CaF2 (P-62m) by DFT-PBE → mass density 3.41 g/cm³, formation energy with respect to competing phases 68 meV/atom, E_coh 5.26 eV per atom [experiment: CaF2 (CaF2 type, Fm-3m): density = 3.18 g/cm³; CaF2 (Fm-3m): cohesive energy = 5.348 eV per atom (298 K, enthalpy of atomization at 25 C)]
Ba₂AcNbO₆ (barium actinium niobium oxide) (Imm2) by DFT (r2SCAN) → mass density 6.63 g/cm³, E_coh 6.29 eV per atom
Ba₃Hf₃O₆(BO₃)₂ (P6̄2m) by DFT (r2SCAN) → mass density 6.76 g/cm³, formation energy with respect to competing phases 18 meV/atom, E_coh 7.00 eV per atom
P (R3̄m) by optB86b-vdW → mass density 3.21 g/cm³, formation energy with respect to competing phases 99 meV/atom, density of states at the Fermi energy 0.37 per eV per atom [experiment: P (phase not stated): density = 1.82 g/cm³ (300 K)]
natisite-type Li₂TiGeO₅ by r2SCAN+rVV10 → mass density 3.73 g/cm³, formation energy with respect to competing phases 16 meV/atom, E_coh 5.51 eV per atom
Fe₂TeO₆ (P2₁) by r2SCAN+U+rVV10 → mass density 5.80 g/cm³, formation energy with respect to competing phases 51 meV/atom
SrCaZn2Ga2 (P-3m1), no spin by DFT (r2SCAN) → mass density 4.87 g/cm³, E_coh 2.54 eV per atom, density of states at the Fermi energy 0.294 per eV per atom
RbVF3 (Pm-3m) by r2SCAN+U+rVV10 → mass density 4.44 g/cm³, formation energy with respect to competing phases -29 meV/atom
Na₄H(OH)₃ (Pm) by DFT-PBE → mass density 1.54 g/cm³, E_coh 3.17 eV per atom
RbBiF₆ (rubidium bismuth fluoride) (R3̄) by DFT (r2SCAN) → mass density 5.06 g/cm³, formation energy with respect to competing phases -88 meV/atom, E_coh 3.41 eV per atom
Li2TiF6 (P-31m) by DFT (r2SCAN) → mass density 3.23 g/cm³, formation energy with respect to competing phases -51 meV/atom, E_coh 4.96 eV per atom
Co3ZnH (P4/mmm) by DFT-PBEsol → mass density 8.83 g/cm³, density of states at the Fermi energy 0.91 per eV per atom